Simulation summary

rev-vdW-DF2 predicts that the band of the O-H stretch of hydrogen-bonded OH bonded to Si (the lower in wavenumber of 2 such; one mode per cell) at the reacting site after the step O-H* + SiMe3Cl → O-SiMe3* + HCl on a-SiO$_2$ (4.1 OH/nm²) (1.5 nm² surface cell) (remark: not checked against measurements; one small patch, and a learned potential made the glass; the product may have lower forms) has an IR intensity per cell with the field normal to the surface of 0.0 km/mol.
PBEsol predicts that the band of the scissor of NH2 bonded to Si (one mode per cell) at the reacting site after the step NH3(g) → NH2* + H* (at the two atoms of one dimer (bare Si and bare Si)) on clean 2×1-reconstructed Si(001) surface (2.4 nm² surface cell) (remark: not checked against measurements; the product may have lower forms) has an IR intensity per cell with the field normal to the surface of 42 km/mol.